Simulation summary

| Formula | Symmetry | Method | B0 [GPa] |
|---|---|---|---|
| Cd3Zn5Br16 | C2 | r2SCAN+rVV10 | 14 |
| ScCu3Al2 | P-3m1 | r2SCAN | 110 |
| In₂Ge₃SiS₂ | P3m1 | r2SCAN+rVV10 | 42 |
| BaZnI₄ | P2₁/c | r2SCAN | 15 |
| Sr₃AuSi₅ | P6̄2m | r2SCAN | 69 |
| InSn₄Sb₇ | P3̄m1 | r2SCAN+rVV10 | 45 |
| NaY4BiTe4 | R-3m | r2SCAN | 45 |
| K₄NbO₄ | P4̄2₁c | r2SCAN | 15 |
| Rb₄Pd | P3̄m1 | r2SCAN+rVV10 | 5 |
| NaY₂S₃ | P6₃/mmc | r2SCAN | 60 |
| MgNiO₂ | R3̄m | r2SCAN+U | 189 |
| NbW2B3 | Cmcm | r2SCAN+D4 | 336 |
| Cu₃Al | P6₃/mmc | r2SCAN | 152 |
| DyInO₃ | R3̄ | r2SCAN | 163 |
| Lu2O2(O2) | C2/m | r2SCAN | 174 |
| HgCdTe2 | F-43m | r2SCAN+rVV10 | 43 |